Within harmonic transition-state theory on optB88-vdW//rev-vdW-DF2, the reaction Mo(acac)* + O* → Mo(CH3C(O)CHC(CH2)O)* + OH* on Mo(321) (acac: acetylacetonate) (remark: the same calculation in rev-vdW-DF2 missed its lab check on barriers; the barrier may be too low, as DFT didn't follow the whole path) is found to have a log10 of the forward rate constant in s⁻¹ at 200 °C, per site at unit coverages of 0.9, a log10 of the forward rate constant in s⁻¹ at 300 °C, per site at unit coverages of 2.9, a log10 of the forward rate constant in s⁻¹ at 400 °C, per site at unit coverages of 4.3 and a base-10 logarithm of the per-site reverse rate constant in s⁻¹ at 300 °C and unit coverages of 4.8.
the reaction Ru(C2H5)Cp(CO)2* → Ru(cyclo[CCHCHCHCH])(C2H5)(CO)2* + H* on Ru(10-15) was studied in harmonic transition-state theory on r2SCAN+rVV10//rev-vdW-DF2 (remark: the same calculation in rev-vdW-DF2 missed its lab check on barriers), where its decadic logarithm of the forward rate coefficient in s⁻¹ at 200 °C equals 9.7, its decadic logarithm of the forward rate coefficient in s⁻¹ at 300 °C equals 10.2, its decadic logarithm of the forward rate coefficient in s⁻¹ at 400 °C equals 10.5, its base-10 logarithm of the per-site reverse rate constant in s⁻¹ at 300 °C and unit coverages equals -7.3 and its log10 of the reactive uptake coefficient per gas-surface collision at T = 300 °C equals 0.0.